DFT results

compound & space group & functional & remark & result & observed \\
\hline
Sn5Si7 & P3m1 & DFT-PBEsol & - & shear modulus (VRH average) 33.14 GPa; E$_{VRH}$ 84.51 GPa; elastic stiffness constant C$_{11}$ 106.8 GPa; elastic stiffness constant C$_{12}$ 43.68 GPa; elastic stiffness constant C$_{13}$ 33.30 GPa; elastic stiffness constant C$_{33}$ 130.1 GPa & - \\
PdNiCaSi$_{2}$ & I$\bar{4}$m2 & PET-OMat-S (machine-learned potential) & - & shear modulus (VRH average) 43.91 GPa; E$_{VRH}$ 115.4 GPa; elastic stiffness constant C$_{11}$ 165.3 GPa; elastic stiffness constant C$_{12}$ 53.21 GPa; elastic stiffness constant C$_{13}$ 82.72 GPa; elastic stiffness constant C$_{33}$ 171.1 GPa & - \\
4H-SiC & P63mc & PET-OMAD-S (machine-learned potential) & - & shear modulus (VRH average) 176.9 GPa; E$_{VRH}$ 415.5 GPa; elastic stiffness constant C$_{11}$ 474.1 GPa; elastic stiffness constant C$_{12}$ 111.9 GPa; elastic stiffness constant C$_{13}$ 53.33 GPa; elastic stiffness constant C$_{33}$ 530.9 GPa & Young's modulus = 440 GPa (4-layer polytype, ceramic, mixed 4H/6H, powder with 0.22 wt% O, 3.19 g/cm3), C11 = 502 GPa (hexagonal (4H, 6H), single crystal, one value given for both 4H and 6H), C12 = 95 GPa (hexagonal (4H, 6H), single crystal, one value given for both 4H and 6H), C13 = 52 GPa (4H, 300 K), C33 = 553 GPa (4H, 300 K); SiC (α, P63mc): shear modulus = 197 GPa \\
BaSrNBr & R$\bar{3}$m & PET-MAD-S 1.6+D3(BJ) (machine-learned potential) & - & shear modulus (VRH average) 27.31 GPa; E$_{VRH}$ 68.07 GPa; elastic stiffness constant C$_{11}$ 78.28 GPa; elastic stiffness constant C$_{12}$ 26.15 GPa; elastic stiffness constant C$_{13}$ 26.63 GPa; elastic stiffness constant C$_{33}$ 87.98 GPa & - \\
FeLaBa$_{2}$O$_{6}$ & Fm$\bar{3}$m & DFT-PBEsol & not the ground state & shear modulus (VRH average) 54.25 GPa; E$_{VRH}$ 143.9 GPa; elastic stiffness constant C$_{11}$ 260.6 GPa; elastic stiffness constant C$_{12}$ 76.29 GPa; elastic stiffness constant C$_{44}$ 37.49 GPa; maximum atom-resolved spin moment 2.321 μ_B & - \\
CdTa$_{2}$Cl$_{6}$ & C2/m & rVV10 & - & shear modulus (VRH average) 10.31 GPa; E$_{VRH}$ 27.13 GPa; Voigt-Reuss-Hill Poisson ratio ν$_{VRH}$ 0.316 & - \\
Li$_{4}$Rb$_{2}$KCsTe$_{4}$ & I4mm & optPBE-vdW & - & shear modulus (VRH average) 10.32 GPa; E$_{VRH}$ 26.20 GPa; ω$_{max}$(Γ) of the simulation cell 314.3 cm-1; alloy formation enthalpy from the P4mm parent compounds CsRbLi$_{2}$Te$_{2}$ and KRbLi$_{2}$Te$_{2}$ 2.277 meV/atom; Voigt-Reuss-Hill Poisson ratio ν$_{VRH}$ 0.270; isotropic aggregate V$_{P}$ 2.975 km/s & - \\
PbGe$_{7}$ & P3m1 & PET-MAD-S 1.6 (machine-learned potential) & - & shear modulus (VRH average) 30.13 GPa; E$_{VRH}$ 76.26 GPa; elastic stiffness constant C$_{11}$ 94.89 GPa; elastic stiffness constant C$_{12}$ 35.10 GPa; elastic stiffness constant C$_{13}$ 28.84 GPa; elastic stiffness constant C$_{33}$ 113.3 GPa & - \\
quaternary Heusler AlCoFeTi & - & DFT-r2SCAN & - & shear modulus (VRH average) 148.7 GPa; E$_{VRH}$ 359.9 GPa; elastic stiffness constant C$_{11}$ 406.4 GPa; elastic stiffness constant C$_{12}$ 107.7 GPa; elastic stiffness constant C$_{44}$ 148.2 GPa & - \\
PdCa$_{2}$Se & R$\bar{3}$m & DFT-PBEsol & - & shear modulus (VRH average) 24.71 GPa; E$_{VRH}$ 63.50 GPa; elastic stiffness constant C$_{11}$ 78.95 GPa; elastic stiffness constant C$_{12}$ 28.16 GPa; elastic stiffness constant C$_{13}$ 37.30 GPa & - \\
KBaTa2O6 & Fm-3m & PET-OMat-S (machine-learned potential) & - & shear modulus (VRH average) 102.3 GPa; E$_{VRH}$ 258.5 GPa; elastic stiffness constant C$_{11}$ 366.8 GPa; elastic stiffness constant C$_{12}$ 90.44 GPa; elastic stiffness constant C$_{44}$ 83.47 GPa; Voigt-Reuss-Hill Poisson ratio ν$_{VRH}$ 0.264 & - \\
HgCs$_{2}$Se & Fm$\bar{3}$m & PET-MAD-S 1.6 (machine-learned potential) & - & shear modulus (VRH average) 6.02 GPa; E$_{VRH}$ 15.93 GPa; elastic stiffness constant C$_{11}$ 18.27 GPa; elastic stiffness constant C$_{12}$ 13.49 GPa; elastic stiffness constant C$_{44}$ 10.96 GPa; Voigt-Reuss-Hill Poisson ratio ν$_{VRH}$ 0.324 & - \\
BaKSb & F$\bar{4}$3m & PET-OMat-S (machine-learned potential) & - & shear modulus (VRH average) 7.44 GPa; E$_{VRH}$ 20.00 GPa; elastic stiffness constant C$_{11}$ 34.19 GPa; elastic stiffness constant C$_{12}$ 14.90 GPa; elastic stiffness constant C$_{44}$ 6.25 GPa; Voigt-Reuss-Hill Poisson ratio ν$_{VRH}$ 0.344 & - \\
GaIn$_{3}$Sb$_{4}$ & Amm2 & PET-MAD-S 1.6+D3(BJ) (machine-learned potential) & - & shear modulus (VRH average) 21.76 GPa; E$_{VRH}$ 56.21 GPa; Voigt-Reuss-Hill Poisson ratio ν$_{VRH}$ 0.291; empirically estimated Vickers hardness 3.286 GPa; isotropic aggregate V$_{P}$ 3.607 km/s; v$_{t}$ (polycrystal) 1.957 km/s & - \\
AlInO$_{3}$ & R$\bar{3}$ & PET-OMat-S (machine-learned potential) & - & shear modulus (VRH average) 90.64 GPa; E$_{VRH}$ 233.3 GPa; elastic stiffness constant C$_{11}$ 334.8 GPa; elastic stiffness constant C$_{12}$ 140.3 GPa; elastic stiffness constant C$_{13}$ 98.68 GPa; elastic stiffness constant C$_{33}$ 306.8 GPa & - \\
AuCuBeSiSe$_{4}$ & I$\bar{4}$ & PET-OMAD-S (machine-learned potential) & - & shear modulus (VRH average) 28.93 GPa; E$_{VRH}$ 76.60 GPa; ω$_{max}$(Γ) of the simulation cell 487.9 cm-1; Voigt-Reuss-Hill Poisson ratio ν$_{VRH}$ 0.324; isotropic aggregate V$_{P}$ 4.233 km/s; v$_{t}$ (polycrystal) 2.159 km/s & - \\
InCd$_{2}$LiSe$_{2}$S$_{2}$ & Fmm2 & PET-OMat-S+D3(BJ) (machine-learned potential) & - & shear modulus (VRH average) 15.44 GPa; E$_{VRH}$ 41.48 GPa; Voigt-Reuss-Hill Poisson ratio ν$_{VRH}$ 0.343; isotropic aggregate V$_{P}$ 3.724 km/s; v$_{t}$ (polycrystal) 1.819 km/s; elastic Debye temperature θ$_{D}$ 207.3 K & - \\
Mo$_{3}$SiGe$_{5}$ & C2 & DFT-PBEsol & - & shear modulus (VRH average) 121.0 GPa; E$_{VRH}$ 298.2 GPa; ω$_{max}$(Γ) of the simulation cell 347.3 cm-1; alloy formation enthalpy from the P6222 parent compounds MoSi$_{2}$ and MoGe$_{2}$ 13.73 meV/atom; Voigt-Reuss-Hill Poisson ratio ν$_{VRH}$ 0.232; isotropic aggregate V$_{P}$ 6.350 km/s & - \\
Zn$_{3}$Hg$_{3}$S$_{4}$Se$_{2}$ & P3m1 & DFT-PBEsol & - & shear modulus (VRH average) 21.20 GPa; E$_{VRH}$ 57.18 GPa; elastic stiffness constant C$_{11}$ 88.47 GPa; elastic stiffness constant C$_{12}$ 49.37 GPa; elastic stiffness constant C$_{13}$ 44.12 GPa & - \\
TaW$_{3}$ & Ama2 & DFT-PBEsol & - & shear modulus (VRH average) 112.8 GPa; E$_{VRH}$ 299.5 GPa; Voigt-Reuss-Hill Poisson ratio ν$_{VRH}$ 0.327; isotropic aggregate V$_{P}$ 4.860 km/s; v$_{t}$ (polycrystal) 2.465 km/s; elastic Debye temperature θ$_{D}$ 323.9 K & - \\
WRh3 & Pm-3m & PET-OMat-S (machine-learned potential) & - & shear modulus (VRH average) 147.7 GPa; E$_{VRH}$ 376.1 GPa; elastic stiffness constant C$_{11}$ 415.7 GPa; elastic stiffness constant C$_{12}$ 206.2 GPa; elastic stiffness constant C$_{44}$ 186.0 GPa; Voigt-Reuss-Hill Poisson ratio ν$_{VRH}$ 0.273 & - \\
PbZrZnO$_{5}$ & P$\bar{1}$ & SevenNet-0 (machine-learned potential) & - & shear modulus (VRH average) 44.17 GPa; E$_{VRH}$ 118.8 GPa; Voigt-Reuss-Hill Poisson ratio ν$_{VRH}$ 0.345; isotropic aggregate V$_{P}$ 5.212 km/s; v$_{t}$ (polycrystal) 2.537 km/s; elastic Debye temperature θ$_{D}$ 357.1 K & - \\
AlGaTe$_{3}$ & R32 & PET-OMAD-S (machine-learned potential) & - & shear modulus (VRH average) 13.89 GPa; E$_{VRH}$ 38.47 GPa; elastic stiffness constant C$_{11}$ 83.90 GPa; elastic stiffness constant C$_{12}$ 49.10 GPa; elastic stiffness constant C$_{13}$ 37.96 GPa; elastic stiffness constant C$_{33}$ 84.79 GPa & - \\
GaPS₂TeSe & P1, no. 1 & PET-OMAD-S (machine-learned potential) & - & shear modulus (VRH average) 13.82 GPa; E$_{VRH}$ 34.39 GPa; Voigt-Reuss-Hill Poisson ratio ν$_{VRH}$ 0.244; isotropic aggregate V$_{P}$ 3.169 km/s; v$_{t}$ (polycrystal) 1.843 km/s; elastic Debye temperature θ$_{D}$ 207.5 K & - \\
Sn$_{3}$Nb$_{2}$TaSe$_{6}$ & P$\bar{6}$2m & MACE-MPA-0 (machine-learned potential) & - & shear modulus (VRH average) 23.36 GPa; E$_{VRH}$ 62.22 GPa; ω$_{max}$(Γ) of the simulation cell 290.8 cm-1; alloy formation enthalpy from the P$\bar{6}$m2 parent compounds TaSnSe$_{2}$ and NbSnSe$_{2}$ -2.060 meV/atom; Voigt-Reuss-Hill Poisson ratio ν$_{VRH}$ 0.332 & - \\
Co$_{3}$Ru$_{3}$NbTa & P4mm & DFT-PBEsol & - & shear modulus (VRH average) 134.9 GPa; E$_{VRH}$ 348.8 GPa; elastic stiffness constant C$_{11}$ 396.5 GPa; elastic stiffness constant C$_{12}$ 219.9 GPa; elastic stiffness constant C$_{13}$ 226.3 GPa; elastic stiffness constant C$_{33}$ 390.7 GPa & - \\
Ga$_{4}$HgAs$_{4}$S & R3m & PET-OMAD-S (machine-learned potential) & - & shear modulus (VRH average) 32.54 GPa; E$_{VRH}$ 83.10 GPa; elastic stiffness constant C$_{11}$ 109.7 GPa; elastic stiffness constant C$_{12}$ 38.60 GPa; elastic stiffness constant C$_{13}$ 33.79 GPa; elastic stiffness constant C$_{33}$ 127.7 GPa & - \\
CuVAs & P4/nmm & PET-OMat-S (machine-learned potential) & - & shear modulus (VRH average) 42.58 GPa; E$_{VRH}$ 113.5 GPa; elastic stiffness constant C$_{11}$ 143.4 GPa; elastic stiffness constant C$_{12}$ 85.48 GPa; elastic stiffness constant C$_{13}$ 85.20 GPa; elastic stiffness constant C$_{33}$ 248.5 GPa & - \\
Te2AsPSe & C2/m & DFT (LDA) & - & shear modulus (VRH average) 26.95 GPa; E$_{VRH}$ 66.82 GPa; ω$_{max}$(Γ) of the simulation cell 292.7 cm-1; Voigt-Reuss-Hill Poisson ratio ν$_{VRH}$ 0.240 & - \\
Ga$_{3}$In$_{3}$SbAs$_{5}$ & Pmm2 & DFT-PBEsol & - & shear modulus (VRH average) 30.77 GPa; E$_{VRH}$ 78.47 GPa; Voigt-Reuss-Hill Poisson ratio ν$_{VRH}$ 0.275; empirically estimated Vickers hardness 4.647 GPa; isotropic aggregate V$_{P}$ 4.238 km/s; v$_{t}$ (polycrystal) 2.361 km/s & - \\
Li$_{2}$NaAs & R3m & DFT-PBEsol & - & shear modulus (VRH average) 16.99 GPa; E$_{VRH}$ 40.84 GPa; elastic stiffness constant C$_{11}$ 77.28 GPa; elastic stiffness constant C$_{12}$ 14.59 GPa; elastic stiffness constant C$_{13}$ 2.19 GPa & - \\
Sr2SnO2SeS & Cm & SevenNet-l3i5 (machine-learned potential) & - & shear modulus (VRH average) 20.81 GPa; E$_{VRH}$ 54.36 GPa; ω$_{max}$(Γ) of the simulation cell 542.6 cm-1; alloy formation enthalpy from the C2/m parent compounds Sr$_{2}$SnO$_{2}$S$_{2}$ and Sr$_{2}$SnO$_{2}$Se$_{2}$ 4.467 meV/atom; Voigt-Reuss-Hill Poisson ratio ν$_{VRH}$ 0.306; isotropic aggregate V$_{P}$ 3.916 km/s & - \\